{"formula": "chalcopyrite CuBS2", "case": "oxygen-on-sulfur substitution, sublattice concentration 1/16", "xc": "LDA", "remark": "doubtful: it includes the strain energy of another functional's geometry", "ΔE_sub [eV]": -1.51}
{"formula": "monoclinic Cs2AgCoI4Cl2", "sg": "C2/m, No. 12", "xc": "M08-SO", "theoretical electronic band gap [eV]": 3.73}
{"formula": "hexagonal Ta2Nb2MoP5", "sg": "P-6m2, No. 187", "case": "neutral interstitial tantalum, 30-atom host supercell", "xc": "HSE", "density of electronic states g(E) within roughly 0.4 eV on either side of the Fermi level [states/eV per atom]": 0.287}
{"formula": "CoB2SnO6", "sg": "R-3", "case": "F substituting for O, 1 in 18", "xc": "r²SCAN", "theoretical largest gap near EF [eV]": 0.967, "theoretical occupied-unoccupied gap [eV]": 0.000}
{"formula": "Bi4Se4TeS", "sg": "C2/m", "xc": "rev-vdW-DF2", "mean atomic volume [Å3/atom]": 29.4}
{"formula": "orthorhombic LaGaSbBi", "sg": "C2221, No. 20", "case": "tellurium-on-antimony substitution, doped with 10% tellurium", "xc": "vdW-DF2", "theoretical occupied-unoccupied gap [eV]": 0.000}
{"formula": "yttrium sesquioxide", "case": "slab model of the (001) surface, ca. 13 Å thick, outermost yttrium exchanged for lutetium", "xc": "HISS", "E_vac − E_CBM [eV]": 1.34}
{"formula": "hexagonal BaZnGa", "sg": "P63/mmc, No. 194", "case": "cesium-on-barium substitution, sublattice concentration 1/8", "xc": "LDA", "density of electronic states g(E) within roughly 0.4 eV on either side of the Fermi level [states/eV per atom]": 0.838}
{"formula": "GdPdSb", "case": "slab model of the (10-10) surface, ca. 8 Å thick, outermost palladium exchanged for gold", "xc": "GGA-PBEsol", "average nearest-neighbor distance [angstrom]": 2.824, "thickness excluding van der Waals radii [angstrom]": 6.597, "nearest-neighbor distance between a substituted site and the rest of the film [angstrom]": 2.805}
{"formula": "Cu2HgSiTe2S2", "sg": "Fmm2", "xc": "PET-OMAD-S (machine-learned potential)", "bulk modulus [GPa]": 60}
{"formula": "hexagonal Ta4C2SbAs", "sg": "P-6m2, No. 187", "case": "(11-20) slab, 8.3 Å thick", "xc": "r²SCAN", "surface energy [J m⁻²]": 2.17}
{"formula": "hexagonal BeY3CrS7", "sg": "P63, No. 173", "case": "bromine-on-sulfur substitution (site 2 of 3), sublattice concentration 1/14", "xc": "PBEsol+SOC", "remark": "not the ground state", "M_tot per cell [μB]": 6.977, "highest spin moment of any atom [μB]": 3.225, "largest orbital moment magnitude on any atom [μB]": 0.016}